Crystal  Symmetry  System  Method  Remark  Result
tetragonal AgHg$_2$AlSe$_4$  #121  -  GGA-PBEsol  -  compression modulus 56 GPa
tetragonal Zn$_2$SO  #115  -  PET-OMAD-S (machine-learned potential)  doubtful: the cell and its end members may not have kept one structure  E$_{mix}$ (ref. ZnS and ZnO, both F-43m) 90.09 meV per atom
tetragonal Li$_2$TlI$_3$  #115  external pressure of 2 GPa  r2SCAN meta-GGA  without LO-TO splitting  maximum zone-center phonon frequency (no LO-TO splitting) 392 cm^-1
tetragonal Mo$_2$NbIr  #131  -  HSE06 hybrid DFT  doubtful: it includes the strain energy of another functional's geometry  E$_f$ -0.20 eV atom⁻¹